Calculated properties

## dissociation of TaHCl3 into TaHCl2 and Cl in the gas phase
ωB97M-V//ωB97X-D3(BJ) results
remark: not checked against measurements
energy required to break the bond at T = 0 K: 4.60 eV

## wurtzite gallium mononitride, H-N pair (H_i–N_i), lowest-energy configuration for each charge state
HSE06 results
remark: not checked against measurements
relaxation volume (charge state +1, electron reservoir at the VBM): 14.2 Å3
ΔV_rel (q = +1, EF = EC): 20.3 Å3
gradient of formation energy against tensile biaxial strain, (001) plane, charge +1, p-type limit (EF at VBM): -301 meV/%
dE_f/dε for uniaxial stress ∥ [100] (ε > 0 in tension, q = +1, EF = E_VBM, min. over orientations): -145 meV/%
formation energy change per unit tensile strain under [100] uniaxial stress, highest value over orientations, q = +1, EF at the valence band maximum: -42 meV/%